{"compound": "a-InGaZnO4 at a low density of 4.75 g/cm³", "system": "O atom (bonded to 2 In and 2 Zn; 2.86 Å from the defect) at an O vacancy holding two H (charge 0; as two H on metals; the missing O was bonded to 1 In and 3 Zn; nearest metals Zn at 1.8 Å, In at 1.9 Å, Zn at 2.0 Å, Zn at 3.2 Å and Zn at 3.2 Å)", "method": "HSE06 on r²SCAN geometries", "remark": "such values missed their lab check; a learned potential made the glass; includes a lasting rearrangement of the glass", "quadrupole coupling C_Q of ¹⁷O [MHz]": 2.16}